Computed values

rev-vdW-DF2 run on reaction Rh(acac)(cod)* → Rh(cyclo[CH2CH2CHCHCH2CHCHCH])(acac)* + H* on Rh(111) precovered with 23.5 B per nm², 1.57 nm² cell, acac: acetylacetonate, cod: 1,5-cyclooctadiene (remark: this method missed its lab check on clean surfaces' barriers; the surface itself rearranges; an adsorbed state may be short-lived; the layer has a lower arrangement that the search missed; the search may have missed a lower arrangement of the layer) finished: activation barrier relative to the adsorbed reactant = 1.79 eV
rev-vdW-DF2 run on AlH(CH3)2* → AlH(CH3)* + CH3* on Ru-precovered, Al-terminated RuAl(100) (22.3 Ru/nm²), A = 1.07 nm² (remark: this method missed its lab check on clean surfaces' barriers; a bond is so stretched that an adsorbate may be little more than its pieces; the program warned about an electronic state; an adsorbed state may be short-lived; it may split as it lands; the layer has a lower arrangement that the search missed; the layer is metastable; further bonds break past the saddle) finished: activation barrier relative to the adsorbed reactant = 0.08 eV
rev-vdW-DF2 run on elementary step SiFI* + * → SiF* + I* on Mo5Si3(110) with Si termination (remark: this method missed its lab check) finished: activation barrier relative to the adsorbed reactant = 0.27 eV
RPBE//rev-vdW-DF2 run on reaction Ti(N(CH3)2)2Cl2* → Ti(CH3NCH2)(N(CH3)2)Cl2* + H* on Al-terminated Al3Ti(110) precovered with 17.1 Al per nm², A = 1.4 nm² (remark: the reactant is unbound in this method, so this means little) finished: activation barrier relative to the adsorbed reactant = 1.07 eV
RPBE//rev-vdW-DF2 run on CH3CH2I(ads) → C2H5(ads) + I(ads) on Ru(0001) with 1.3 nm⁻² of preadsorbed 2,4-dimethylpentadienyl, 1.59 nm² cell, dmpd: 2,4-dimethylpentadienyl (remark: further bonds break past the saddle) finished: activation barrier relative to the adsorbed reactant = 0.24 eV, E_TS − E(separately adsorbed products) = 1.47 eV
RPBE//rev-vdW-DF2 run on the reaction MoH2(EtCp)2* → MoH2(cyclo[C(CHCH3)CHCHCHCH])(EtCp)* + H* on Mo(110) precovered with 9.1 O per nm², 1.75 nm² cell (remark: an adsorbate's ring lies on the surface, and has nearly left its metal) finished: activation barrier relative to the adsorbed reactant = 0.65 eV
RPBE//rev-vdW-DF2 run on reaction cyclo[CCHCHCHCH]* → CHCHCHCHC* on Si/Ti-terminated C54-TiSi2(131) (axes a < b < c) finished: activation barrier relative to the adsorbed reactant = 1.75 eV
RPBE//rev-vdW-DF2 run on reaction AlCl3* → AlCl2* + Cl* on Al-terminated θ-CuAl2(001) precovered with 1.1 iPr-amd per nm², 1.83 nm² cell, iPr-amd: N,N'-diisopropylacetamidinate finished: activation barrier relative to the adsorbed reactant = 0.27 eV, E_a,app (from the gas-phase reactant) = -0.59 eV
rev-vdW-DF2 run on PH2* → PH* + H* on Cu(111) (remark: this method missed its lab check) finished: activation barrier relative to the adsorbed reactant = 0.54 eV
r²SCAN+rVV10//rev-vdW-DF2 run on reaction Ni(Me-amd)2* → Ni(CH3NC(CH3)NCH2)(Me-amd)* + H* on Al/Ni-terminated NiAl(110) precovered with 12.2 Al per nm², 1.64 nm² cell, Me-amd: N,N'-dimethylacetamidinate (remark: the same calculation in rev-vdW-DF2 missed its lab check on clean surfaces' barriers; the surface itself rearranges; an adsorbed state may be short-lived) finished: activation barrier relative to the adsorbed reactant = 1.80 eV
rev-vdW-DF2 run on the reaction Rh(CH2CHCH2)(CO)2* → Rh(CO)2* + CH2CHCH2* on Si-terminated MnP-type RhSi(011) (axes b < a < c) precovered with 20.2 Rh per nm², 1.58 nm² cell (remark: this method missed its lab check on clean surfaces' barriers; an adsorbed state may be short-lived; it may split as it lands; the surface itself rearranges) finished: activation barrier relative to the adsorbed reactant = 0.21 eV
optB88-vdW//rev-vdW-DF2 run on rearrangement of Hf(NH3)Cl* into Hf(HCl)(NH2)* on the Hf/N termination of HfN(100) (remark: the same calculation in rev-vdW-DF2 missed its lab check; the path's real top is probably higher; probably too high; only an estimate, as no saddle converged; a reactant or product has no intact minimum) finished: activation barrier relative to the adsorbed reactant = 1.71 eV
r²SCAN+rVV10//rev-vdW-DF2 run on CO dissociation to C* + O* on Co/Si-terminated CoSi(100) at 3.4 CO nm⁻² precoverage, A = 1.17 nm² (remark: the same calculation in rev-vdW-DF2 missed its lab check on clean surfaces' barriers; the energy of spin polarization is rev-vdW-DF2's; the slab's lower magnetic state isn't used) finished: activation barrier relative to the adsorbed reactant = 2.77 eV, E_a,app (from the gas-phase reactant) = 0.48 eV, TS energy shift, covered minus clean surface, gas-referenced = -0.09 eV
r²SCAN+rVV10//rev-vdW-DF2 run on CHCHO* → C2H2* + O* on Ir(100) (remark: the same calculation in rev-vdW-DF2 missed its lab check) finished: activation barrier relative to the adsorbed reactant = 0.98 eV
r²SCAN+rVV10//rev-vdW-DF2 run on SiF4* → SiF3* + F* on Ru/Si-terminated RuSi(110) (CsCl-type) with 14.4 Si per nm² already adsorbed, A = 0.97 nm² (remark: the same calculation in rev-vdW-DF2 missed its lab check on clean surfaces' barriers) finished: activation barrier relative to the adsorbed reactant = 1.08 eV, E_a,app (from the gas-phase reactant) = 0.81 eV, TS energy shift, covered minus clean surface, gas-referenced = 0.15 eV
r²SCAN+rVV10//rev-vdW-DF2 run on AlH2Cl* dissociating to AlHCl* + H* on Al/Cu-terminated η2-CuAl(001) (b < c < a) (remark: the same calculation in rev-vdW-DF2 missed its lab check) finished: activation barrier relative to the adsorbed reactant = 0.75 eV, E_a,app (from the gas-phase reactant) = -1.59 eV
optB88-vdW//rev-vdW-DF2 run on CH2NH* → CH2* + NH* on Co/Si-terminated CoSi2(110) (remark: the same calculation in rev-vdW-DF2 missed its lab check) finished: activation barrier relative to the adsorbed reactant = 0.98 eV, E_a,app (from the gas-phase reactant) = -1.03 eV
rev-vdW-DF2 run on MoO2Br2* dissociation to MoO2Br* + Br* on the (112) face of Si-terminated tetragonal MoSi2 carrying 4.0 N(CH3)2 per nm², A = 1.24 nm² (remark: this method missed its lab check on clean surfaces' barriers; the surface itself rearranges; the saddle has no imaginary mode on a rigid slab) finished: activation barrier relative to the adsorbed reactant = 0.29 eV
rev-vdW-DF2 run on elementary step CH2NH* → CH2N* + H* at the Si/Ti-terminated (0001) surface of Ti5Si3 (remark: this method missed its lab check; the program warned about an electronic state) finished: activation barrier relative to the adsorbed reactant = 0.57 eV, E_a,app (from the gas-phase reactant) = -2.26 eV
r²SCAN+rVV10//rev-vdW-DF2 run on cyclo[CH2CH2CH2CH2CH]_ads → cyclo[CH2CH2CH2CHCH]_ads + H_ads at the platinum (111) surface (remark: the same calculation in rev-vdW-DF2 missed its lab check) finished: activation barrier relative to the adsorbed reactant = 0.44 eV
rev-vdW-DF2 run on dissociation of Mo(PF3)6* into Mo(PF3)5* and PF3* on Mo/N-terminated β-Mo2N(001) (remark: this method missed its lab check; a lower path, on which other bonds change too, may exist; only an estimate, as no saddle converged; further bonds break past the saddle) finished: activation barrier relative to the adsorbed reactant = 0.82 eV, E_a,app (from the gas-phase reactant) = 0.24 eV
rev-vdW-DF2 run on reaction IrF6* → IrF5* + F* on Si-terminated IrSi(011) (axes b < a < c) precovered with 7.6 CH3 per nm², A = 1.57 nm² (remark: this method missed its lab check on clean surfaces' barriers; the layer rearranges into a higher form than its reference, and a lower one may exist) finished: activation barrier relative to the adsorbed reactant = 0.19 eV
optB88-vdW//rev-vdW-DF2 run on the reaction SiH2Cl2* → SiHCl2* + H* on Si-terminated tetragonal WSi2(112) precovered with 12.9 O per nm², 1.24 nm² cell (remark: the same calculation in rev-vdW-DF2 missed its lab check on clean surfaces' barriers; the surface itself rearranges; the barrier may be too high, as the path starts above the reactants' lowest state; the layer rearranges into a higher form than its reference, and a lower one may exist; may include a further rebuilding of the surface) finished: activation barrier relative to the adsorbed reactant = 2.05 eV, E_TS − E(separately adsorbed products) = 2.30 eV
RPBE//rev-vdW-DF2 run on the reaction Zr(CH3)2(Cp)* → Zr(CH3)(Cp)* + CH3* on Si-terminated ZrSi2(021) (axes c < a < b) finished: activation barrier relative to the adsorbed reactant = 0.33 eV
RPBE//rev-vdW-DF2 run on surface reaction SiH4_ad → SiH3_ad + H_ad on Si-terminated NiSi2(111) in the presence of 9.5 coadsorbed Cl per nm², A = 1.15 nm² (remark: the surface itself rearranges; the layer rearranges into a higher form than its reference, and a lower one may exist) finished: activation barrier relative to the adsorbed reactant = 2.41 eV, E_TS − E(separately adsorbed products) = 1.00 eV, E_a,app (from the gas-phase reactant) = 2.50 eV, TS energy shift, covered minus clean surface, gas-referenced = 1.45 eV
r²SCAN+rVV10//rev-vdW-DF2 run on splitting of adsorbed Ta(CH3O)4(NH2) into adsorbed Ta(CH3O)4(NH) and one hydrogen adatom on the nitrogen-terminated (10-11) plane of epsilon-phase TaN (remark: the same calculation in rev-vdW-DF2 missed its lab check; a bond is so stretched that an adsorbate may be little more than its pieces) finished: activation barrier relative to the adsorbed reactant = 1.24 eV
rev-vdW-DF2 run on cleavage of Ni(CH2CHCH2)2* into Ni(CH2CHCH2)(CH2CCH2)* + H* on a δ-Ni2Si(100) slab (cell axes b < a < c) terminated by Ni and pre-covered by 13.4 Si per nm², A = 1.05 nm² (remark: this method missed its lab check on clean surfaces' barriers; the surface itself rearranges; the barrier may be far too high, as the path may not begin at the reactant's lowest pose; DFT didn't follow the whole path) finished: activation barrier relative to the adsorbed reactant = 1.62 eV
optB88-vdW//rev-vdW-DF2 run on reaction Ni(iPr-amd)2* → Ni(CH3CH(CH3)NC(CH2)NCH(CH3)CH3)(iPr-amd)* + H* on Ni/Si-terminated NiSi(111) precovered with 7.8 Ni per nm², 1.54 nm² cell, iPr-amd: N,N'-diisopropylacetamidinate (remark: the same calculation in rev-vdW-DF2 missed its lab check on clean surfaces' barriers; the surface itself rearranges; close to its periodic image, so may depend on the cell's size) finished: activation barrier relative to the adsorbed reactant = 0.79 eV, E_a,app (from the gas-phase reactant) = -3.76 eV
RPBE//rev-vdW-DF2 run on SiHBr2(ads) → SiHBr(ads) + Br(ads) on HfSi(210) (Si termination, b < c < a setting) finished: activation barrier relative to the adsorbed reactant = 0.09 eV
r²SCAN+rVV10//rev-vdW-DF2 run on Al(C2H5)Cl2* → AlCl2* + C2H5* on Al-terminated Ni2Al3(10-11) (remark: the same calculation in rev-vdW-DF2 missed its lab check) finished: activation barrier relative to the adsorbed reactant = 0.83 eV, E_a,app (from the gas-phase reactant) = -1.68 eV